DFT results

Compound, Case, Method, Result
gaseous N2⁺, "doublet, cation of: nitrogen", ωB97X-D3(BJ), N-N distance 1.104 Å
gas-phase oxidative addition Rh(acac) + N2H4 → Rh(acac)(NH2)2, acac: acetylacetonate, ωB97X-D3(BJ), "N-N distance (broken bond, in the product) 2.71 Å; N-N Mayer bond order (broken bond, in the product) 0.00; Rh-N distance (new bond in the product) 1.88 Å; Rh-N Mayer bond order (new bond in the product) 1.13; Hirshfeld charge on the Rh in the product 0.42 e"